{"formula": "RbPbBr₃", "sg": "R3̄, rhombohedral", "xc": "r²SCAN+rVV10", "density ρ [g cm⁻³]": 4.41, "energy above the convex hull of competing phases [meV/atom]": 52, "crystal binding energy relative to isolated atoms [eV per atom]": 3.08}
{"formula": "KNaSiF₆", "sg": "F4̄3m, cubic", "xc": "r2SCAN meta-GGA", "density ρ [g cm⁻³]": 2.73, "energy above the convex hull of competing phases [meV/atom]": 15, "crystal binding energy relative to isolated atoms [eV per atom]": 4.69}
{"formula": "CaFe₂P₂", "sg": "I4/mmm, tetragonal", "xc": "DFT (PBE)", "density ρ [g cm⁻³]": 4.88, "energy above the convex hull of competing phases [meV/atom]": -101, "crystal binding energy relative to isolated atoms [eV per atom]": 4.60, "N(E_F) [per eV per atom]": 0.38}
{"formula": "Lu₅PtTe₄", "sg": "C2/m, monoclinic", "xc": "r²SCAN+rVV10", "density ρ [g cm⁻³]": 9.68, "energy above the convex hull of competing phases [meV/atom]": 22, "crystal binding energy relative to isolated atoms [eV per atom]": 5.30, "N(E_F) [per eV per atom]": 0.46}